Formula; Symmetry; Theory; ΔEf [eV per atom]
In-Ru compound In₂Ru; P4/mmm, tetragonal; DFT-PBEsol; -0.07
calcium lead oxide (Ca₂PbO₃); P-3m1, trigonal; DFT-HSE06; -2.28